Computed values

CdPbSnS3 (space group Pm, #6) by LDA (remark: doubtful: it includes the strain energy of another functional's geometry) → energy of mixing from Pb2SnS3 and Cd2SnS3 in the P21/m structure 37.52 meV/atom
CdPb3Sn2S6 (space group Pm, #6) by LDA (remark: doubtful: it includes the strain energy of another functional's geometry) → energy of mixing from Pb2SnS3 and Cd2SnS3 in the P21/m structure 17.82 meV/atom